Simulation summary

compound	space group	system	functional	remark	result
Li2FeCoO4	No. 12	-	r2SCAN meta-GGA	-	harmonic average of the effective mass of holes over crystal directions 1.625 mₑ; maximum site-projected spin moment 3.899 μ_B
HfZr3O8	P-4m2	+1.2% uniaxial strain along [001]	DFT (PBE)	doubtful	harmonic average of the effective mass of holes over crystal directions 1.320 mₑ